Computed values

At the PBE0@PBE level, Bi2O2Se in I4/mmm, no. 139 shows a computed direct gap Eg,dir of 2.780 eV. At the revPBE level, RhCu in P-6m2 shows a computed energy gap of 0.00 eV. According to PBE, Cu3AgCo in Imm2, no. 44 has a mean atomic volume of 12.9 Å³/atom. At the PBE level, the (100) surface of t-HfO2 (thickness t = 5.4 Å) shows a computed energy gap of 2.60 eV. When bulk HfO2 (phase not stated) is measured, the band gap is 5.8 eV.